Calculated properties

[hybrid DFT (HSE06)] Al2TeO6 (space group P-31m): cell parameter a = 4.752 Å, lattice parameter c = 4.227 Å, theoretical density = 5.577 g/cc, average nearest-neighbor distance = 1.890 Å, distance from aluminum to the closest atom in its first coordination shell = 1.886 Å, longest Al–neighbour distance in the first coordination sphere = 1.886 Å
[DFT (PBEsol)] FeCuGa2 (space group P4/mmm), +1.2% uniaxial strain along [001]: cell parameter a = 3.918 Å, lattice parameter c = 3.249 Å, theoretical density = 8.617 g/cc, average nearest-neighbor distance = 2.545 Å, distance from iron to the closest atom in its first coordination shell = 2.545 Å, longest Fe–neighbour distance in the first coordination sphere = 2.771 Å
[DFT (r2SCAN)] MoW2 (space group Cmcm, orthorhombic), under biaxial strain of +0.8% in the (001) plane: cell parameter a = 3.188 Å, b = 13.52 Å, lattice parameter c = 4.443 Å, theoretical density = 16.08 g/cc, average nearest-neighbor distance = 2.734 Å, distance from molybdenum to the closest atom in its first coordination shell = 2.734 Å
[DFT (r2SCAN)] TiHfAsSb (space group P63mc, hexagonal): cell parameter a = 3.864 Å, lattice parameter c = 13.04 Å, theoretical density = 8.333 g/cc, average nearest-neighbor distance = 2.703 Å
[DFT (r2SCAN)] In2AlSe4 (space group I-4), +1.5% biaxial strain in the (001) plane: cell parameter a = 6.228 Å, lattice parameter c = 10.63 Å, theoretical density = 4.612 g/cc, average nearest-neighbor distance = 2.493 Å, distance from indium to the closest atom in its first coordination shell = 2.607 Å, longest In–neighbour distance in the first coordination sphere = 2.841 Å
[r2SCAN+D3(BJ)] C12H4N2Se2 (space group P-1, triclinic): cell parameter a = 3.883 Å, b = 7.891 Å, lattice parameter c = 16.99 Å, theoretical density = 2.174 g/cc, average nearest-neighbor distance = 1.263 Å
[DFT (r2SCAN)] Cd2NaCsSb2 (space group P-3m1, trigonal), -1.5% uniaxial deformation along [1-100]: cell parameter a = 4.829 Å, lattice parameter c = 9.620 Å, theoretical density = 5.284 g/cc, average nearest-neighbor distance = 3.081 Å, distance from cadmium to the closest atom in its first coordination shell = 2.847 Å, longest Cd–neighbour distance in the first coordination sphere = 3.459 Å
[DFT (r2SCAN)] Zn2Cu2Mg3P4 (space group P-3m1, trigonal), -0.8% uniaxial deformation along [11-20]: cell parameter a = 3.913 Å, lattice parameter c = 13.50 Å, theoretical density = 4.243 g/cc, average nearest-neighbor distance = 2.445 Å, distance from zinc to the closest atom in its first coordination shell = 2.387 Å, longest Zn–neighbour distance in the first coordination sphere = 2.852 Å